{"compound": "CoSi2", "space_group": "Fm-3m, No. 225", "system": "oxygen atoms inserted at random interstitial positions, 2.9 defects per 100 lattice sites", "method": "r2SCAN on PBEsol geometries", "approximate relative contribution of cobalt to the PDOS at EF [%]": 78, "approximate relative contribution of silicon to the PDOS at EF [%]": 22, "approximate relative contribution of oxygen to the PDOS at EF [%]": 1}
{"compound": "Ta2N", "space_group": "P-3m1", "system": "randomly placed W atoms on Ta sites, 3.0 per 100 lattice sites, or 5% of the Ta sites", "method": "r2SCAN on PBEsol geometries", "approximate relative contribution of tantalum to the PDOS at EF [%]": 89, "approximate relative contribution of nitrogen to the PDOS at EF [%]": 5, "approximate relative contribution of tungsten to the PDOS at EF [%]": 6}
{"compound": "CaSi2", "space_group": "R-3m", "system": "randomly placed Ca vacancies, 6.1 per 100 lattice sites, or 18% of the Ca sites", "method": "r2SCAN on PBEsol geometries", "approximate relative contribution of calcium to the PDOS at EF [%]": 32, "approximate relative contribution of silicon to the PDOS at EF [%]": 68}
{"compound": "Ta", "space_group": "Im-3m, No. 229", "system": "oxygen atoms inserted at random interstitial positions, 3.0 defects per 100 lattice sites", "method": "r2SCAN on PBEsol geometries", "approximate relative contribution of tantalum to the PDOS at EF [%]": 100, "approximate relative contribution of oxygen to the PDOS at EF [%]": 0.0}